Computed values

Q: What does BEEF-vdW on rescaled rev-vdW-DF2 geometries give for the Al-terminated NiAl(100) surface with one Al atom at 2.9 Å depth replaced by S (remark: the same calculation in rev-vdW-DF2 missed its lab check on pure metals; run without spin, though it may be magnetic)?
A: The segregation energy relative to the equivalent site 5.7 Å below the surface (negative if this site is favored) is -0.52 eV.

Task: estimate the DFT (r2SCAN) result for iridium on the titanium sublattice at the γus configuration for (10-10) slip by 1/3[-12-10] in Ti (titanium) (space group P6_3/mmc) (remark: not checked against measurements; the reference site may not be converged; this method probably overstates the magnetism).
Answer: E_seg at the site nearest the fault plane, negative for binding -0.429 eV and E_seg at the most stable site near the fault, negative for binding -0.666 eV